LaIrZn (space group Pnma) was studied in r²SCAN, where its number of electrons in occupied 3d states per Zn atom equals 10 and its centre of gravity of the occupied Zn 3d states with respect to the Fermi energy equals -7.21 eV.
Within r²SCAN+rVV10, C26H20B2Cl2N4O4 (space group P-1) is found to have a number of electrons in occupied 2p states per O atom of 4.9, a mean energy of the filled oxygen 2p states measured from the valence band edge of -3.65 eV, a number of electrons in occupied 2p states per N atom of 3.5, a mean energy of the filled nitrogen 2p states measured from the valence band edge of -4.35 eV, a number of electrons in occupied 3p states per Cl atom of 5.1 and a mean energy of the filled chlorine 3p states measured from the valence band edge of -2.99 eV.
SrSnS3 (space group Pnma) was studied in r²SCAN, where its number of electrons in occupied 5s states per Sn atom equals 1.2, its mean energy of the filled tin 5s states measured from the valence band edge equals -7.97 eV, its number of electrons in occupied 5p states per Sn atom equals 2.0, its number of electrons in occupied 3p states per S atom equals 4.9 and its mean energy of the filled sulfur 3p states measured from the valence band edge equals -2.15 eV.
Within r²SCAN, NaCrTiS4 (space group Cm) is found to have a number of electrons in occupied 3d states per Cr atom of 4.7, a mean energy of the filled chromium 3d states measured from the valence band edge of -2.16 eV, a number of electrons in occupied 3d states per Ti atom of 2.6, a number of electrons in occupied 3p states per S atom of 4.7 and a mean energy of the filled sulfur 3p states measured from the valence band edge of -2.84 eV.
Within r²SCAN, BaRhSn3 (space group I4mm) is found to have a number of electrons in occupied 5p states per Sn atom of 2.8 and a centre of gravity of the occupied Sn 5p states with respect to the Fermi energy of -2.62 eV.
Within r²SCAN+rVV10, Y4BeI5 (space group C2/m) is found to have a number of electrons in occupied 4d states per Y atom of 2.0, a centre of gravity of the occupied Y 4d states with respect to the Fermi energy of -2.51 eV, a number of electrons in occupied 5p states per I atom of 5.3 and a centre of gravity of the occupied I 5p states with respect to the Fermi energy of -4.71 eV.
Ca3GaAlSn2 (space group Imm2) was studied in r²SCAN, where its number of electrons in occupied 5s states per Sn atom equals 1.5, its centre of gravity of the occupied Sn 5s states with respect to the Fermi energy equals -7.56 eV, its number of electrons in occupied 5p states per Sn atom equals 3.7 and its centre of gravity of the occupied Sn 5p states with respect to the Fermi energy equals -2.19 eV.
Within r²SCAN+U, Sr2PbPuO6 (space group P21/c) is found to have a number of electrons in occupied 6s states per Pb atom of 1.8, a mean energy of the filled lead 6s states measured from the valence band edge of -6.02 eV, a number of electrons in occupied 6p states per Pb atom of 1.0, a mean energy of the filled lead 6p states measured from the valence band edge of -3.63 eV, a number of electrons in occupied 6d states per Pu atom of 1.7 and a mean energy of the filled plutonium 6d states measured from the valence band edge of -3.73 eV.
Fr4NpO5 (space group I4) was studied in r²SCAN+U, where its number of electrons in occupied 6d states per Np atom equals 1.8, its mean energy of the filled neptunium 6d states measured from the valence band edge equals -2.63 eV, its number of electrons in occupied 5f states per Np atom equals 3.6, its mean energy of the filled neptunium 5f states measured from the valence band edge equals -1.21 eV, its number of electrons in occupied 2p states per O atom equals 4.8 and its mean energy of the filled oxygen 2p states measured from the valence band edge equals -1.67 eV.
Within r²SCAN, Ni2Cu2Zn3 (space group Cmmm) is found to have a number of electrons in occupied 3d states per Ni atom of 9.1, a centre of gravity of the occupied Ni 3d states with respect to the Fermi energy of -1.64 eV, a number of electrons in occupied 3d states per Cu atom of 9.8, a centre of gravity of the occupied Cu 3d states with respect to the Fermi energy of -3.20 eV, a number of electrons in occupied 3d states per Zn atom of 10 and a centre of gravity of the occupied Zn 3d states with respect to the Fermi energy of -7.55 eV.
Within r²SCAN, YNiGa (space group P-62m) is found to have a number of electrons in occupied 4d states per Y atom of 2.2, a centre of gravity of the occupied Y 4d states with respect to the Fermi energy of -2.30 eV, a number of electrons in occupied 3d states per Ni atom of 8.9, a centre of gravity of the occupied Ni 3d states with respect to the Fermi energy of -1.85 eV, a number of electrons in occupied 4s states per Ga atom of 1.2 and a centre of gravity of the occupied Ga 4s states with respect to the Fermi energy of -6.55 eV.
Within r²SCAN+U, pyrochlore Hg2Co2SF6 is found to have a number of electrons in occupied 2p states per F atom of 5.8 and a mean energy of the filled fluorine 2p states measured from the valence band edge of -3.85 eV.
HfZr2TaN (space group P4/mmm) was studied in r²SCAN, where its number of electrons in occupied 2p states per N atom equals 4.1 and its centre of gravity of the occupied N 2p states with respect to the Fermi energy equals -4.78 eV.
Eu4OI6 (space group P63mc) was studied in r²SCAN+rVV10, where its number of electrons in occupied 5d states per Eu atom equals 1.0, its mean energy of the filled europium 5d states measured from the valence band edge equals -4.48 eV, its number of electrons in occupied 4f states per Eu atom equals 7.0, its mean energy of the filled europium 4f states measured from the valence band edge equals -0.20 eV, its number of electrons in occupied 2p states per O atom equals 4.8 and its mean energy of the filled oxygen 2p states measured from the valence band edge equals -4.38 eV.
Sr7Hf(BO3)6 (space group R-3) was studied in r²SCAN, where its number of electrons in occupied 5d states per Hf atom equals 1.8, its mean energy of the filled hafnium 5d states measured from the valence band edge equals -4.06 eV, its number of electrons in occupied 2p states per B atom equals 1.1, its mean energy of the filled boron 2p states measured from the valence band edge equals -3.99 eV, its number of electrons in occupied 2p states per O atom equals 5.1 and its mean energy of the filled oxygen 2p states measured from the valence band edge equals -2.35 eV.
SrNiIr2Ga4 (space group R-3m) was studied in r²SCAN, where its number of electrons in occupied 4p states per Ga atom equals 2.3 and its centre of gravity of the occupied Ga 4p states with respect to the Fermi energy equals -3.80 eV.
Within r²SCAN+rVV10, C13H17NO2S (space group P-1) is found to have a number of electrons in occupied 2p states per C atom of 2.8, a mean energy of the filled carbon 2p states measured from the valence band edge of -4.46 eV, a number of electrons in occupied 1s states per H atom of 0.7, a mean energy of the filled hydrogen 1s states measured from the valence band edge of -4.89 eV, a number of electrons in occupied 2p states per O atom of 4.5 and a mean energy of the filled oxygen 2p states measured from the valence band edge of -3.63 eV.
La2IrSi2 (space group C2/m) was studied in r²SCAN, where its number of electrons in occupied 3p states per Si atom equals 2.9 and its centre of gravity of the occupied Si 3p states with respect to the Fermi energy equals -2.65 eV.
Cs2CePuSe4 (space group P2/m) was studied in r²SCAN+rVV10, where its number of electrons in occupied 5f states per Pu atom equals 5.3, its mean energy of the filled plutonium 5f states measured from the valence band edge equals -1.10 eV, its number of electrons in occupied 4p states per Se atom equals 4.8 and its mean energy of the filled selenium 4p states measured from the valence band edge equals -2.66 eV.
Within r²SCAN, Ni5PtSe8 (space group F-43m) is found to have a number of electrons in occupied 3d states per Ni atom of 8.7, a centre of gravity of the occupied Ni 3d states with respect to the Fermi energy of -2.58 eV, a number of electrons in occupied 5d states per Pt atom of 8.8, a centre of gravity of the occupied Pt 5d states with respect to the Fermi energy of -3.56 eV, a number of electrons in occupied 4p states per Se atom of 4.4 and a centre of gravity of the occupied Se 4p states with respect to the Fermi energy of -4.24 eV.
NaPr2RuO6 (space group P21/c) was studied in r²SCAN, where its number of electrons in occupied 5d states per Pr atom equals 1.2, its mean energy of the filled praseodymium 5d states measured from the valence band edge equals -2.99 eV, its number of electrons in occupied 4d states per Ru atom equals 5.5, its mean energy of the filled ruthenium 4d states measured from the valence band edge equals -4.11 eV, its number of electrons in occupied 2p states per O atom equals 4.9 and its mean energy of the filled oxygen 2p states measured from the valence band edge equals -2.48 eV.
Within r²SCAN+rVV10, Rb2TlAlCl6 (space group P21/c) is found to have a number of electrons in occupied 3p states per Cl atom of 5.6 and a mean energy of the filled chlorine 3p states measured from the valence band edge of -1.79 eV.
Ba4Mn3AmO12 (space group R-3m) was studied in r²SCAN+U, where its number of electrons in occupied 5f states per Am atom equals 5.9, its mean energy of the filled americium 5f states measured from the valence band edge equals -1.15 eV, its number of electrons in occupied 2p states per O atom equals 5.0 and its mean energy of the filled oxygen 2p states measured from the valence band edge equals -2.76 eV.
RbLuBeF6 (space group P21/m) was studied in r²SCAN, where its number of electrons in occupied 4p states per Rb atom equals 5.9, its mean energy of the filled rubidium 4p states measured from the valence band edge equals -6.85 eV, its number of electrons in occupied 5d states per Lu atom equals 1.0, its mean energy of the filled lutetium 5d states measured from the valence band edge equals -2.74 eV, its number of electrons in occupied 4f states per Lu atom equals 14 and its mean energy of the filled lutetium 4f states measured from the valence band edge equals -0.26 eV.
ScZr12In3 (space group P4/mmm) was studied in r²SCAN, where its number of electrons in occupied 3d states per Sc atom equals 1.7, its centre of gravity of the occupied Sc 3d states with respect to the Fermi energy equals -1.17 eV, its number of electrons in occupied 4d states per Zr atom equals 3.1, its centre of gravity of the occupied Zr 4d states with respect to the Fermi energy equals -1.37 eV, its number of electrons in occupied 5s states per In atom equals 1.1 and its centre of gravity of the occupied In 5s states with respect to the Fermi energy equals -6.29 eV.
NbCrFe (space group Imma) was studied in r²SCAN, where its number of electrons in occupied 4d states per Nb atom equals 4.3, its centre of gravity of the occupied Nb 4d states with respect to the Fermi energy equals -2.26 eV, its number of electrons in occupied 3d states per Cr atom equals 5.2, its centre of gravity of the occupied Cr 3d states with respect to the Fermi energy equals -1.92 eV, its number of electrons in occupied 3d states per Fe atom equals 6.7 and its centre of gravity of the occupied Fe 3d states with respect to the Fermi energy equals -2.73 eV.
Mg8Pd2Si (space group C2/m) was studied in r²SCAN, where its number of electrons in occupied 4d states per Pd atom equals 9.7, its centre of gravity of the occupied Pd 4d states with respect to the Fermi energy equals -3.44 eV, its number of electrons in occupied 3p states per Si atom equals 4.4 and its centre of gravity of the occupied Si 3p states with respect to the Fermi energy equals -2.74 eV.
Within r²SCAN, Sc2RhGa2 (space group C2/m) is found to have a number of electrons in occupied 3d states per Sc atom of 1.7, a centre of gravity of the occupied Sc 3d states with respect to the Fermi energy of -1.77 eV, a number of electrons in occupied 4d states per Rh atom of 8.4, a centre of gravity of the occupied Rh 4d states with respect to the Fermi energy of -2.69 eV, a number of electrons in occupied 4s states per Ga atom of 1.2 and a centre of gravity of the occupied Ga 4s states with respect to the Fermi energy of -6.63 eV.
GeVI4 (space group C2/m) was studied in r²SCAN+U+rVV10, where its number of electrons in occupied 4s states per Ge atom equals 2.0, its mean energy of the filled germanium 4s states measured from the valence band edge equals -6.95 eV, its number of electrons in occupied 4p states per Ge atom equals 1.9, its number of electrons in occupied 3d states per V atom equals 3.7, its mean energy of the filled vanadium 3d states measured from the valence band edge equals -1.26 eV and its number of electrons in occupied 5p states per I atom equals 5.3.
Within r²SCAN, Sr8NiMn2N8 (space group C2/m) is found to have a number of electrons in occupied 3d states per Ni atom of 8.5, a centre of gravity of the occupied Ni 3d states with respect to the Fermi energy of -2.95 eV, a number of electrons in occupied 3d states per Mn atom of 5.4, a centre of gravity of the occupied Mn 3d states with respect to the Fermi energy of -2.93 eV, a number of electrons in occupied 2p states per N atom of 4.5 and a centre of gravity of the occupied N 2p states with respect to the Fermi energy of -3.19 eV.
Within r²SCAN, stillwellite-type calcium borophosphate is found to have a number of electrons in occupied 2p states per B atom of 1.1, a mean energy of the filled boron 2p states measured from the valence band edge of -6.66 eV, a number of electrons in occupied 3p states per P atom of 1.1, a mean energy of the filled phosphorus 3p states measured from the valence band edge of -5.79 eV, a number of electrons in occupied 2p states per O atom of 5.0 and a mean energy of the filled oxygen 2p states measured from the valence band edge of -3.56 eV.
Within r²SCAN+U+rVV10, vanadium triiodide (VI3) (space group C2/c) is found to have a number of electrons in occupied 3d states per V atom of 3.6, a mean energy of the filled vanadium 3d states measured from the valence band edge of -1.89 eV, a number of electrons in occupied 5p states per I atom of 5.3 and a mean energy of the filled iodine 5p states measured from the valence band edge of -2.02 eV.